PBEsol+D3 predicts that Mg4SeTe3 in R3m (-1.6% biaxial strain in the (0001) plane) has an energy relative to the unstrained cell of 3.411 meV/atom and a mean in-plane stress, positive in tension of -1.116 GPa.